Relaxed structures from a DFT study of an O vacancy near the interface of Al2O3 on Ge(001)

They can include metastable forms and reference structures, such as a clean host or a free molecule. Learned potentials proposed many of the starting structures, and made any amorphous part.

A periodic cell (Al52Ge96H4O89, charge -1, net moment 1 μB), relaxed in HSE06:
241
Lattice="11.3521 0 0 0 11.3521 0 0.9681 0.4424 29.8057" pbc="T T T"
O 8.527 8.756 0.079
Ge 2.067 1.962 0.518
Ge 4.395 4.236 0.476
Ge 5.029 10.554 0.456
Ge 7.479 1.417 0.695
Ge 10.608 4.872 0.75
Ge 1.08 6.545 0.814
Ge 7.475 7.455 0.829
Ge 9.881 9.715 0.869
Ge 3.356 0.312 1.894
Ge 5.979 2.936 1.91
Ge 0.32 3.031 1.932
Ge 3.088 5.742 1.953
Ge 5.855 8.794 2.007
Ge 8.857 5.854 2.101
Ge 0.247 8.476 2.068
Ge 8.786 0.066 2.194
Ge 1.771 10.111 3.22
Ge 4.487 7.241 3.339
Ge 10.309 1.543 3.39
Ge 7.354 4.398 3.366
Ge 4.654 1.589 3.496
Ge 1.786 4.303 3.467
Ge 10.206 7.225 3.622
Ge 7.366 9.995 3.555
Ge 0.385 0.12 4.777
Ge 8.824 2.963 4.777
Ge 5.952 5.837 4.782
Ge 3.102 8.67 4.763
Ge 6.006 0.125 4.909
Ge 3.188 2.938 4.904
Ge 0.339 5.739 4.869
Ge 8.797 8.636 4.982
Ge 10.248 4.338 6.249
Ge 1.726 7.227 6.243
Ge 4.547 10.036 6.234
Ge 1.765 1.501 6.276
Ge 7.45 1.55 6.276
Ge 4.587 4.41 6.263
Ge 7.368 7.179 6.3
Ge 10.285 10.09 6.257
Ge 8.873 0.135 7.697
Ge 0.32 2.928 7.664
Ge 6.01 2.972 7.67
Ge 3.155 5.811 7.675
Ge 8.832 5.756 7.662
Ge 0.306 8.629 7.672
Ge 5.959 8.632 7.672
Ge 3.174 11.436 7.682
Ge 4.594 1.522 9.089
Ge 10.293 1.532 9.122
Ge 7.449 4.348 9.097
Ge 1.742 4.354 9.094
Ge 4.567 7.22 9.099
Ge 10.24 7.181 9.09
Ge 1.749 10.029 9.075
Ge 7.415 10.038 9.082
Ge 3.147 2.901 10.521
Ge 8.861 2.938 10.523
Ge 6.021 5.792 10.453
Ge 11.672 5.771 10.525
Ge 3.126 8.611 10.504
Ge 8.815 8.595 10.508
Ge 0.391 11.469 10.497
Ge 6.033 11.479 10.523
Ge 4.608 4.378 11.83
Ge 10.296 10.039 11.826
Ge 4.529 10.069 11.875
Ge 1.747 1.496 12.027
Ge 7.48 1.523 11.969
Ge 10.296 4.308 11.964
Ge 1.727 7.207 11.954
Ge 7.386 7.164 11.953
Ge 5.986 2.983 13.295
Ge 3.123 5.661 13.265
Ge 5.888 8.623 13.276
Ge 11.661 8.691 13.334
Ge 9.016 11.461 13.312
Ge 8.846 5.718 13.35
Ge 11.677 2.904 13.482
Ge 3.187 11.402 13.451
Ge 7.444 10.024 14.509
Ge 4.481 7.131 14.689
Ge 10.262 7.203 14.697
Ge 4.611 1.607 14.773
Ge 2.089 4.055 14.828
Ge 7.52 4.202 14.818
Ge 1.599 10.117 14.907
Ge 10.497 1.274 15.002
Ge 6.655 0.587 15.766
Ge 0.566 5.749 15.797
Ge 6.269 5.989 15.946
Ge 8.583 8.493 16.02
Ge 8.513 2.261 16.083
Ge 2.78 8.317 16.096
O 7.408 7.204 16.686
Ge 0.984 0.428 16.795
O 1.51 7.044 16.834
H 11.135 5.16 17.005
H 6.374 11.463 17.199
O 9.042 9.426 17.385
O 3.541 9.071 17.454
O 5.827 3.067 17.622
Ge 4.443 1.656 17.667
O 5.66 5.836 17.679
O 3.36 3.333 17.812
O 8.66 2.479 17.917
O 11.646 10.797 18.077
O 6.416 9.145 18.213
Al 4.801 4.37 18.265
Al 6.554 7.341 18.511
Al 0.974 6.756 18.573
Al 1.829 3.356 18.704
Al 4.719 9.138 18.676
Al 7.025 2.473 18.892
O 1.806 5.186 18.884
O 11.432 3.112 18.973
Al 8.315 9.322 18.981
O 5.726 1.267 19.234
O 10.723 6.191 19.327
O 1.26 8.251 19.328
O 8.084 7.536 19.391
Al 11.672 9.706 19.423
Al 9.853 2.221 19.491
O 5.015 7.658 19.588
O 4.423 4.76 19.895
O 10.014 9.128 19.851
O 4.413 10.395 19.899
O 7.67 10.601 20.049
O 8.155 1.748 20.119
O 6.867 3.802 20.075
Al 11.11 4.605 20.099
Al 6.007 11.218 20.214
O 2.463 3.099 20.348
Al 9.741 7.414 20.332
Al 2.735 4.968 20.467
O 10.293 0.718 20.567
O 9.687 3.709 20.612
O 1.349 10.679 20.721
Al 3.079 10.481 21.099
Al 5.659 4.435 21.22
O 2.981 6.572 21.211
Al 8.559 0.327 21.282
Al 8.135 3.191 21.343
O 1.003 5.024 21.301
Al 4.544 7.526 21.308
Al 11.632 0.44 21.663
O 5.638 6.142 21.724
O 11.109 7.399 21.726
O 8.743 6.964 21.828
Al 2.707 2.405 21.947
Al 1.352 6.676 21.929
O 3.427 0.669 22.017
O 3.516 9.017 22.02
O 6.19 11.498 21.965
O 4.548 3.33 22.112
O 6.227 8.509 22.127
Al 7.056 6.965 22.32
O 8.583 1.762 22.429
O 0.961 1.894 22.355
O 7.246 4.285 22.431
O 8.481 10.382 22.656
Al 4.878 0.604 23.07
Al 9.999 7.116 23.07
Al 6.744 9.887 23.101
O 11.254 10.904 23.164
O 2.555 3.266 23.546
O 1.625 6.765 23.601
Al 3.837 9.085 23.781
Al 4.283 3.477 23.859
O 5.097 10.39 23.88
O 7.371 6.471 23.996
Al 9.73 10.278 23.965
Al 8.792 1.879 24.137
Al 0.856 2.698 24.067
Al 7.098 4.607 24.156
O 10.335 5.801 24.248
O 9.959 8.48 24.18
O 4.803 1.831 24.319
O 10.251 2.891 24.369
O 4.406 7.608 24.394
O 7.338 2.769 24.607
O 5.281 4.794 24.566
O 2.568 10.041 24.646
Al 1.021 10.929 24.577
Al 12.074 5.944 24.736
O 7.126 9.153 24.833
O 8.997 11.639 24.933
O 1.286 1.248 25.071
O 12.164 4.25 25.179
Al 9.909 4.378 25.377
Al 7.622 7.509 25.392
Al 4.884 6.367 25.459
O 11.182 10.08 25.58
O 8.14 4.709 25.702
Al 10.687 8.275 25.943
Al 5.155 1.481 26.061
O 6.561 0.4 26.166
O 11.987 6.998 26.154
Al 6.405 10.003 26.271
Al 7.285 3.233 26.355
O 9.022 7.665 26.423
Al 3.228 10.164 26.374
O 3.699 0.598 26.466
O 6.319 6.919 26.484
O 2.733 3.118 26.655
O 3.748 5.894 26.731
Al 8.385 11.716 26.689
Al 2.102 1.458 26.776
O 5.628 2.987 26.825
O 4.863 9.621 26.946
O 8.459 2.155 27.001
Al 0.882 3.846 26.96
O 10.421 4.036 27.035
O 2.744 8.519 26.962
O 1.672 10.982 27.219
Al 2.121 6.85 27.272
O 7.91 9.995 27.305
Al 11.247 10.585 27.432
O 9.978 0.409 27.528
O 11.923 2.182 27.508
Al 3.431 4.365 27.618
O 10.691 8.927 27.653
Al 10.119 2.277 27.779
O 1.746 5.104 27.855
Al 8.962 8.699 27.953
Al 6.38 6.845 28.29
Al 3.858 8.622 28.433
O 6.241 5.211 28.884
O 7.981 7.492 28.906
H 5.562 10.485 28.915
O 2.592 1.37 28.987
O 2.526 7.336 28.971
Al 2.114 11.053 28.989
O 5.223 7.802 29.067
H 10.995 5.032 29.184
O 11.751 10.805 29.294
O 3.945 3.782 29.361
O 3.277 9.937 29.437
O 9.629 2.572 29.457
O 7.314 0.733 29.708

A periodic cell (Al52Ge96H4O89, charge -1, net moment 1 μB), relaxed in HSE06:
241
Lattice="11.3521 0 0 0 11.3521 0 0.9681 0.4424 29.8057" pbc="T T T"
O 8.525 8.761 0.082
Ge 5.019 10.559 0.447
Ge 2.066 1.967 0.521
Ge 4.393 4.239 0.479
Ge 7.477 1.418 0.691
Ge 10.599 4.875 0.741
Ge 1.074 6.544 0.811
Ge 7.47 7.459 0.821
Ge 9.88 9.716 0.868
Ge 3.349 0.312 1.893
Ge 5.972 2.933 1.908
Ge 0.305 3.032 1.924
Ge 3.076 5.737 1.956
Ge 5.841 8.792 1.995
Ge 8.846 5.854 2.095
Ge 0.237 8.472 2.069
Ge 8.774 0.062 2.194
Ge 1.758 10.109 3.216
Ge 4.472 7.242 3.335
Ge 10.291 1.544 3.385
Ge 7.34 4.399 3.362
Ge 4.641 1.587 3.497
Ge 1.765 4.3 3.466
Ge 10.191 7.222 3.62
Ge 7.345 9.992 3.551
Ge 0.365 0.115 4.765
Ge 8.803 2.959 4.774
Ge 5.934 5.834 4.776
Ge 3.083 8.666 4.76
Ge 5.983 0.118 4.912
Ge 3.163 2.929 4.901
Ge 0.315 5.732 4.871
Ge 8.772 8.629 4.979
Ge 1.703 7.222 6.24
Ge 4.521 10.029 6.239
Ge 10.261 10.087 6.247
Ge 1.737 1.49 6.272
Ge 7.425 1.547 6.275
Ge 10.22 4.332 6.251
Ge 4.562 4.405 6.253
Ge 7.343 7.172 6.3
Ge 8.845 0.125 7.691
Ge 0.286 2.913 7.661
Ge 5.973 2.965 7.665
Ge 8.798 5.743 7.667
Ge 3.129 5.801 7.668
Ge 0.274 8.62 7.664
Ge 5.931 8.622 7.674
Ge 3.136 11.423 7.686
Ge 4.56 1.508 9.083
Ge 10.249 1.526 9.125
Ge 1.71 4.341 9.079
Ge 7.401 4.341 9.101
Ge 4.534 7.207 9.099
Ge 10.208 7.173 9.085
Ge 1.705 10.015 9.082
Ge 7.387 10.03 9.079
Ge 3.107 2.888 10.507
Ge 8.79 2.911 10.522
Ge 5.981 5.789 10.471
Ge 11.637 5.752 10.504
Ge 3.086 8.589 10.5
Ge 8.775 8.576 10.505
Ge 11.683 11.448 10.5
Ge 5.998 11.467 10.512
Ge 4.574 4.34 11.832
Ge 10.233 10.023 11.84
Ge 10.219 4.314 11.923
Ge 1.689 7.177 11.95
Ge 4.503 10.04 11.853
Ge 1.712 1.47 12.005
Ge 7.417 1.504 11.997
Ge 7.35 7.164 11.972
Ge 5.949 2.986 13.325
Ge 3.143 5.682 13.259
Ge 5.856 8.63 13.293
Ge 11.613 8.66 13.31
Ge 8.906 11.391 13.338
Ge 11.544 2.843 13.389
Ge 8.79 5.692 13.357
Ge 3.184 11.388 13.407
Ge 7.312 10.058 14.633
Ge 1.782 4.208 14.672
Ge 4.497 7.111 14.714
Ge 10.169 7.237 14.683
Ge 4.634 1.524 14.779
Ge 1.645 10.026 14.834
Ge 7.479 4.188 14.861
Ge 10.332 1.309 14.965
Ge 11.774 5.843 15.845
Ge 6.519 0.578 15.974
Ge 6.259 5.961 16.004
Ge 8.519 8.503 16.033
Ge 2.75 2.397 16.108
Ge 2.81 8.291 16.113
Ge 8.401 2.253 16.154
Ge 0.786 0.314 16.542
O 7.435 7.157 16.712
O 1.488 7.053 16.831
H 11.077 5.182 17.053
O 3.574 9.085 17.437
O 9.073 9.426 17.376
H 6.126 11.568 17.396
O 6.144 3.27 17.522
O 3.265 3.365 17.639
O 5.581 5.88 17.68
O 8.756 2.452 17.918
O 11.727 10.93 18.074
Al 4.897 4.226 18.198
O 6.447 9.126 18.174
Al 6.552 7.33 18.533
Al 1.011 6.796 18.606
Al 1.856 3.42 18.746
Al 4.757 9.168 18.673
Al 7.004 2.478 18.876
O 1.855 5.236 18.895
O 11.473 3.147 18.963
Al 8.316 9.334 18.973
O 5.78 1.306 19.255
O 10.766 6.219 19.34
O 1.293 8.326 19.272
O 8.104 7.55 19.396
Al 11.701 9.776 19.407
Al 9.884 2.232 19.485
O 5.038 7.691 19.598
O 4.455 4.694 19.815
O 10.051 9.155 19.823
O 4.444 10.405 19.899
O 8.216 1.766 20.11
O 6.925 3.808 20.1
Al 11.139 4.628 20.122
O 7.683 10.601 20.05
Al 6.024 11.297 20.203
O 2.503 3.121 20.342
Al 9.77 7.447 20.33
Al 2.809 4.992 20.463
O 10.34 0.713 20.553
O 9.737 3.719 20.626
O 1.382 10.704 20.713
Al 3.118 10.502 21.089
Al 5.683 4.425 21.179
O 3.032 6.588 21.217
Al 8.591 0.335 21.255
Al 8.167 3.195 21.336
O 1.054 5.036 21.303
Al 4.598 7.56 21.322
Al 11.663 0.454 21.666
O 5.671 6.133 21.679
O 11.158 7.414 21.726
O 8.781 6.987 21.829
Al 2.742 2.421 21.944
Al 1.399 6.678 21.945
O 3.451 0.683 22.027
O 3.536 9.037 22.026
O 6.206 11.471 21.987
O 4.551 3.372 22.106
O 6.235 8.484 22.14
Al 7.088 6.939 22.308
O 8.612 1.757 22.426
O 0.99 1.911 22.351
O 7.297 4.3 22.443
O 8.507 10.377 22.64
Al 4.897 0.597 23.081
Al 10.038 7.129 23.067
Al 6.76 9.894 23.076
O 11.277 10.914 23.164
O 2.577 3.272 23.555
O 1.662 6.761 23.616
Al 3.85 9.091 23.785
Al 4.305 3.491 23.855
Al 9.743 10.285 23.949
O 5.111 10.388 23.905
O 7.388 6.474 23.996
Al 8.811 1.881 24.13
Al 0.879 2.703 24.065
Al 7.123 4.61 24.158
O 10.36 5.809 24.246
O 9.993 8.49 24.178
O 4.824 1.843 24.313
O 10.271 2.893 24.37
O 4.415 7.612 24.399
O 7.358 2.767 24.612
O 5.303 4.8 24.572
Al 1.037 10.934 24.578
Al 12.095 5.947 24.743
O 2.581 10.044 24.653
O 7.147 9.16 24.823
O 9.015 11.641 24.931
O 1.301 1.253 25.075
O 0.827 4.254 25.187
Al 9.93 4.381 25.374
Al 7.634 7.518 25.384
Al 4.9 6.37 25.458
O 11.207 10.085 25.589
O 8.161 4.71 25.706
Al 10.705 8.284 25.942
Al 5.17 1.49 26.056
O 6.574 0.407 26.162
O 12.003 7.004 26.159
Al 6.413 10.01 26.252
Al 7.302 3.235 26.354
O 9.037 7.671 26.416
Al 3.244 10.17 26.374
O 3.714 0.605 26.466
O 6.334 6.927 26.484
O 2.743 3.119 26.664
O 3.764 5.9 26.735
Al 8.398 11.718 26.683
Al 2.115 1.459 26.776
O 5.643 2.994 26.828
O 8.469 2.155 27.012
Al 0.895 3.846 26.965
O 10.435 4.034 27.038
O 2.76 8.526 26.97
O 4.879 9.629 26.954
O 1.689 10.985 27.229
Al 2.135 6.855 27.274
O 7.916 9.999 27.298
Al 11.26 10.588 27.43
O 9.989 0.41 27.532
O 11.936 2.182 27.518
Al 3.444 4.369 27.617
O 10.699 8.93 27.658
Al 10.13 2.277 27.781
O 1.758 5.107 27.861
Al 8.967 8.703 27.94
Al 6.385 6.851 28.287
Al 3.87 8.63 28.439
O 6.244 5.22 28.893
O 7.988 7.496 28.899
H 5.557 10.498 28.901
O 2.605 1.369 28.995
O 2.534 7.341 28.976
Al 2.123 11.053 28.995
O 5.232 7.806 29.076
H 10.986 5.037 29.174
O 11.76 10.808 29.302
O 3.949 3.784 29.367
O 9.637 2.572 29.464
O 3.285 9.937 29.454
O 7.308 0.737 29.708

A periodic cell (Al52Ge96H4O89, charge -2), relaxed in HSE06:
241
Lattice="11.3521 0 0 0 11.3521 0 0.9681 0.4424 29.8057" pbc="T T T"
O 8.527 8.76 0.076
Ge 2.068 1.965 0.524
Ge 4.396 4.239 0.48
Ge 5.031 10.558 0.465
Ge 7.481 1.421 0.698
Ge 10.611 4.875 0.755
Ge 1.083 6.549 0.816
Ge 7.476 7.46 0.829
Ge 9.882 9.717 0.87
Ge 3.358 0.317 1.901
Ge 5.981 2.94 1.915
Ge 0.321 3.035 1.939
Ge 3.088 5.746 1.958
Ge 5.859 8.798 2.013
Ge 8.858 5.859 2.104
Ge 0.247 8.48 2.071
Ge 8.79 0.07 2.198
Ge 1.771 10.116 3.228
Ge 4.488 7.245 3.346
Ge 10.31 1.547 3.398
Ge 7.355 4.403 3.372
Ge 4.656 1.592 3.505
Ge 1.786 4.308 3.475
Ge 10.207 7.229 3.627
Ge 7.369 10 3.562
Ge 0.387 0.125 4.785
Ge 8.825 2.967 4.786
Ge 5.953 5.842 4.79
Ge 3.103 8.675 4.771
Ge 6.009 0.128 4.919
Ge 3.189 2.942 4.912
Ge 0.339 5.745 4.879
Ge 8.799 8.641 4.992
Ge 4.548 10.04 6.246
Ge 1.764 1.506 6.287
Ge 7.452 1.555 6.287
Ge 10.246 4.344 6.261
Ge 4.587 4.415 6.271
Ge 1.727 7.234 6.254
Ge 7.367 7.184 6.31
Ge 10.286 10.097 6.267
Ge 8.876 0.142 7.71
Ge 0.319 2.935 7.677
Ge 6.008 2.977 7.68
Ge 3.155 5.816 7.685
Ge 8.828 5.76 7.677
Ge 0.309 8.638 7.685
Ge 5.958 8.635 7.687
Ge 3.176 11.444 7.693
Ge 4.596 1.528 9.104
Ge 10.293 1.543 9.14
Ge 1.743 4.36 9.108
Ge 7.441 4.353 9.113
Ge 4.564 7.221 9.114
Ge 10.241 7.186 9.099
Ge 1.752 10.041 9.09
Ge 7.415 10.046 9.094
Ge 3.15 2.909 10.537
Ge 8.848 2.94 10.539
Ge 6.008 5.789 10.479
Ge 11.67 5.778 10.537
Ge 3.126 8.617 10.515
Ge 8.816 8.602 10.516
Ge 0.405 11.492 10.516
Ge 6.034 11.484 10.539
Ge 10.298 10.058 11.826
Ge 4.599 4.375 11.873
Ge 4.519 10.079 11.886
Ge 7.462 1.537 11.998
Ge 10.291 4.31 11.97
Ge 1.729 7.215 11.966
Ge 7.381 7.172 11.96
Ge 1.763 1.512 12.062
Ge 5.96 2.96 13.347
Ge 3.087 5.654 13.294
Ge 5.893 8.638 13.28
Ge 11.661 8.713 13.33
Ge 9.015 11.464 13.318
Ge 8.843 5.729 13.352
Ge 11.688 2.94 13.497
Ge 3.243 11.443 13.478
Ge 7.449 10.031 14.529
Ge 4.481 7.133 14.68
Ge 10.245 7.238 14.69
Ge 7.527 4.199 14.819
Ge 4.567 1.663 14.906
Ge 2.06 4.082 14.917
Ge 1.625 10.135 14.886
Ge 10.501 1.292 14.993
Ge 6.636 0.578 15.75
Ge 0.522 5.8 15.771
Ge 6.274 5.988 15.936
Ge 8.583 8.501 16.006
Ge 8.503 2.238 16.077
Ge 2.786 8.328 16.088
O 7.41 7.206 16.682
Ge 0.997 0.431 16.775
O 1.502 7.076 16.822
H 11.093 5.25 17.005
H 6.411 11.48 17.204
O 9.057 9.413 17.385
O 3.548 9.073 17.452
Ge 4.339 1.685 17.568
O 5.805 3.054 17.62
O 5.667 5.835 17.672
O 3.332 3.391 17.757
O 8.655 2.47 17.911
O 11.666 10.797 18.066
Al 4.8 4.368 18.243
O 6.43 9.145 18.215
Al 0.959 6.763 18.548
Al 6.564 7.337 18.494
Al 1.82 3.36 18.672
Al 4.73 9.141 18.668
Al 7.001 2.441 18.884
O 1.779 5.191 18.881
O 11.426 3.117 18.955
Al 8.316 9.321 18.971
O 5.758 1.241 19.258
O 10.715 6.197 19.327
O 1.257 8.243 19.331
O 8.086 7.533 19.392
Al 11.677 9.705 19.409
Al 9.849 2.228 19.468
O 5.022 7.654 19.577
O 10.02 9.129 19.848
O 4.418 4.757 19.877
O 4.425 10.372 19.912
O 8.174 1.748 20.114
O 6.87 3.792 20.065
Al 11.116 4.609 20.083
O 7.685 10.586 20.063
Al 6.018 11.207 20.215
O 2.458 3.1 20.324
Al 9.74 7.417 20.325
Al 2.728 4.969 20.445
O 10.306 0.717 20.556
O 9.694 3.715 20.604
O 1.355 10.672 20.718
Al 3.086 10.473 21.091
Al 5.657 4.428 21.194
O 2.984 6.568 21.202
Al 8.579 0.326 21.264
Al 8.139 3.188 21.324
O 1.003 5.022 21.3
Al 4.546 7.521 21.29
Al 11.641 0.437 21.651
O 5.638 6.133 21.715
O 11.113 7.402 21.726
O 8.744 6.967 21.83
Al 2.714 2.405 21.923
Al 1.354 6.676 21.917
O 3.427 0.663 22.016
O 3.514 9.009 22.023
O 6.189 11.466 21.981
O 4.549 3.326 22.097
O 6.223 8.5 22.131
O 0.969 1.891 22.347
Al 7.055 6.958 22.312
O 8.588 1.757 22.422
O 7.254 4.281 22.423
O 8.489 10.379 22.653
Al 4.873 0.589 23.069
Al 10.003 7.117 23.065
Al 6.745 9.891 23.086
O 11.259 10.905 23.159
O 2.56 3.263 23.534
O 1.627 6.763 23.592
Al 4.287 3.472 23.842
Al 3.837 9.075 23.778
O 5.092 10.381 23.896
O 7.366 6.467 23.993
Al 9.733 10.278 23.954
Al 8.797 1.875 24.126
Al 0.864 2.696 24.052
Al 7.1 4.602 24.145
O 10.337 5.802 24.246
O 9.966 8.48 24.179
O 4.805 1.828 24.311
O 10.256 2.888 24.363
O 4.401 7.603 24.407
O 7.342 2.763 24.601
O 5.283 4.786 24.562
O 2.567 10.037 24.645
Al 1.024 10.928 24.569
Al 12.078 5.944 24.727
O 7.129 9.15 24.828
O 9.003 11.638 24.93
O 1.29 1.248 25.066
O 0.818 4.249 25.172
Al 9.913 4.375 25.367
Al 7.622 7.507 25.385
Al 4.889 6.357 25.458
O 11.191 10.079 25.58
O 8.143 4.704 25.694
Al 10.689 8.275 25.937
Al 5.158 1.481 26.052
O 11.991 6.997 26.148
O 6.564 0.399 26.16
Al 7.289 3.229 26.346
Al 6.404 10.002 26.259
O 9.023 7.663 26.419
Al 3.231 10.164 26.368
O 3.701 0.599 26.462
O 6.324 6.913 26.483
O 2.733 3.117 26.657
O 3.752 5.891 26.734
Al 8.388 11.714 26.682
Al 2.103 1.457 26.769
O 5.634 2.983 26.82
O 4.865 9.622 26.946
O 8.46 2.152 27
Al 0.882 3.845 26.952
O 10.422 4.033 27.027
O 2.745 8.52 26.96
O 1.676 10.984 27.219
Al 2.122 6.85 27.27
O 7.91 9.995 27.298
Al 11.251 10.584 27.428
O 11.924 2.18 27.504
O 9.98 11.758 27.525
Al 3.427 4.365 27.621
O 10.691 8.925 27.649
Al 10.119 2.276 27.775
O 1.742 5.104 27.85
Al 8.961 8.699 27.947
Al 6.383 6.844 28.289
Al 3.86 8.624 28.43
O 6.245 5.213 28.888
O 7.982 7.495 28.904
H 5.564 10.488 28.924
O 2.591 1.372 28.993
O 2.527 7.336 28.97
Al 2.115 11.056 28.989
O 5.223 7.802 29.062
H 11.003 5.035 29.187
O 11.753 10.804 29.291
O 3.944 3.786 29.36
O 3.278 9.937 29.433
O 9.629 2.572 29.453
O 7.315 0.737 29.712
